Simulation summary

When the Ta(Hf)–Mg(Hf) center in ferroelectric orthorhombic HfO2 (charge -2, spin 1/2, about C1 symmetry, nucleus: Hf with 7 O at 2.04 to 2.23 Å, 3.45 Å from the atom with the most spin) is calculated with hybrid DFT (HSE06) (remark: hardly checked against measurements for such a metal; the electron may be partly the host's own; the isotropic part lacks core polarization), the isotropic ¹⁷⁷Hf hyperfine coupling a is 21.3 MHz and the axial ¹⁷⁷Hf hyperfine coupling b (A∥ = a + 2b) is -0.45 MHz.